With LAK on r2SCAN geometries, we obtain for an O atom (bonded to 1 Ga and 2 Zn; 3.93 Å from the defect) at an O vacancy (charge +2; the missing O was bonded to 3 In and 1 Ga; nearest metals Ga at 2.1 Å, In at 2.3 Å, In at 2.4 Å, In at 2.5 Å and Zn at 3.1 Å) in glassy InGaZnO4 (remark: such values missed their lab check; a learned potential made the glass; includes a lasting rearrangement of the glass) a ¹⁷O C_Q of -2.39 MHz.